Simulation summary

* pristine copper (100) substrate, C atom (in CH3; bonded to 3 H, and to 2 Cu of the surface; one of 2 alike) of reacted InMe3 (split into CH3In (on Cu) and 2 × CH3 (on Cu)), areal coverage of 0.99 per square nanometer: RPBE ΔSCF on r2SCAN+rVV10 geometries (remark: its lab check passed, but had no case like this; other products may be lower) C 1s core-level binding energy (CLBE, Fermi-level reference, aligned to one measured peak) 283.55 eV
* α-quartz silicon dioxide, complex of a Cu interstitial and a Sn-on-Si substitution, charge +2, spin 1/2, about C1 symmetry, nucleus: Si with 4 O at 1.57 to 1.68 Å, 2.75 Å from the atom with the most spin: DD-PBE0 on HSE06 geometries spin density integrated over the atom's Voronoi cell 0.000 electrons
* gallium(III) nitride, complex of a Li interstitial and a Li-on-Ga substitution, charge 0, spin 1/2, about Cs symmetry, nucleus: Ga with 4 N at 1.91 to 1.97 Å and 1 Li at 2.62 Å, 1.97 Å from the atom with the most spin, mean of 2 alike: r2SCAN on HSE06 geometries (remark: the isotropic part lacks core polarization; in a test radical the isotropic part was over 25% off the all-electron value) gallium-69 contact hyperfine constant -89.0 MHz, axial hyperfine coupling constant b of ⁶⁹Ga (with A∥ = a + 2b) 1.87 MHz
* the reaction WOCl4* → WOCl3* + Cl* on Si-terminated tetragonal WSi2(112) precovered with 6.4 Cl per nm², 1.24 nm² cell: optB88-vdW//rev-vdW-DF2 (remark: the same calculation in rev-vdW-DF2 missed its lab check on clean surfaces' barriers; the layer has a lower arrangement that the search missed; the surface itself rearranges; may include a further rebuilding of the surface; the clean surface was searched harder than the layer; only an estimate, as no saddle converged; it binds differently on the clean surface; the clean surface's value is doubtful) ΔΔE_TS (covered − clean, each vs. gas phase) 2.08 eV